Calculated properties

HfMoS4 [R3m] / MS0 (remark: doubtful: it includes the strain energy of another functional's geometry) / E_f: -1.05 eV atom⁻¹
Cd3S2Se [Immm] / MACE-MPA-0 (machine-learned potential) / E_f: -0.50 eV atom⁻¹
BaMg2Zn2 [I4/mmm] / MS2 (remark: doubtful: it includes the strain energy of another functional's geometry) / E_f: -0.10 eV atom⁻¹
MgHfPd2 [P4/mmm] / HSE / E_f: -0.82 eV atom⁻¹
GaSe [P6_3/mmc], NiAs-type starting geometry / r2SCAN+D3(BJ) / E_f: -0.38 eV atom⁻¹ [lab value: GaSe (phase not stated): formation enthalpy -158.99 kJ/mol, or -0.82391 eV/atom (298 K)]
ordered W0.25Mo0.75N [Cmm2] / GGA-PBEsol / E_f: -0.46 eV atom⁻¹
AlGaP2O8 [Cm] / r2SCAN+D3(BJ) (remark: doubtful: it includes the strain energy of another functional's geometry) / E_f: -2.27 eV atom⁻¹
Sn2CSi [R3m] / PET-OMAD-S (machine-learned potential) / E_f: 0.50 eV atom⁻¹
Ta2Ru3VN6 [P-6m2] / DFT-LDA (remark: doubtful: it includes the strain energy of another functional's geometry) / E_f: -0.31 eV atom⁻¹
KAgC2 [P4/mmm] / DFT-LDA / E_f: 0.48 eV atom⁻¹
Rh2LiSi2 [P4/mbm] / TM / E_f: -0.79 eV atom⁻¹
Mo3N [P6_322] / TM / E_f: -0.22 eV atom⁻¹
In2S3 [C2/m] / r2SCAN+rVV10 / E_f: -0.82 eV atom⁻¹ [lab value: In2S3 (I41/amd): formation enthalpy -355.6 kJ/mol, or -0.7371 eV/atom (298 K)]
ordered LaTe0.25Se0.75At [Cm] / SCAN+rVV10 / E_f: -1.93 eV atom⁻¹
Al5P2As2Bi [R3m] / GGA-PBEsol / E_f: -0.32 eV atom⁻¹
HfSe2I2 [C2/m] / MACE-MPA-0+D3(BJ) (machine-learned potential) / E_f: -1.07 eV atom⁻¹
Li3SbSe2S2 [Fmm2] / vdW-DF3-opt2 / E_f: -0.86 eV atom⁻¹
ScAlPAs [Cc] / r²SCAN / E_f: -0.86 eV atom⁻¹
P4Se3 [R-3m] / rVV10 / E_f: 0.12 eV atom⁻¹
ordered In0.4Ga0.6P0.8Sb0.2 [R3m] / r²SCAN / E_f: -0.35 eV atom⁻¹
RaZrO3 [Pm-3m] / DFT-LDA / E_f: -3.65 eV atom⁻¹
In3P2As [P3m1] / PET-OMAD-S (machine-learned potential) / E_f: -0.20 eV atom⁻¹
Ti3GaN4 [Pm-3m] / PET-OMAD-S (machine-learned potential) / E_f: -1.43 eV atom⁻¹
Cu2SnGeO6 [Pmm2] / rSCAN (remark: not the ground state; doubtful: it includes the strain energy of another functional's geometry) / E_f: -1.27 eV atom⁻¹
Cu4MnSe4 [I-42m] / DFT-LDA (remark: doubtful: it includes the strain energy of another functional's geometry) / E_f: -0.14 eV atom⁻¹
CsCuGe2 [P4_2/mmc] / r²SCAN / E_f: 0.42 eV atom⁻¹
AlSbO4 [P2_1/c] / DFT-LDA (remark: doubtful: it includes the strain energy of another functional's geometry) / E_f: -2.47 eV atom⁻¹
ordered CuBS0.5Te0.5Se [C2] / r2SCAN+D3(BJ) (remark: doubtful: it includes the strain energy of another functional's geometry) / E_f: -0.16 eV atom⁻¹
ordered Hf0.25Zr0.25Ti0.5S2 [P3m1] / r²SCAN (remark: doubtful: it includes the strain energy of another functional's geometry) / E_f: -1.65 eV atom⁻¹
TaRuCoAl [P4mm] / DFT-LDA / E_f: -0.51 eV atom⁻¹
AgAlSnTe4 [I-4] / r2SCAN+rVV10 / E_f: -0.30 eV atom⁻¹
NbPt2Al [P4/mmm] / MS-B86bl / E_f: -0.90 eV atom⁻¹